Task: estimate the DFT-r2SCAN result for Ba3Ge6O12N2 [P-3, no. 147].
Answer: strongest infrared line 745 cm-1, strongest infrared line's intensity 5617 km/mol, total infrared intensity 13676 km/mol and highest polar longitudinal frequency 882 cm-1

Q: What does DFT-r2SCAN give for BaSO3 [Pm]?
A: The strongest infrared line is 900 cm-1, the strongest infrared line's intensity is 829 km/mol, the total infrared intensity is 2446 km/mol and the highest polar longitudinal frequency is 992 cm-1.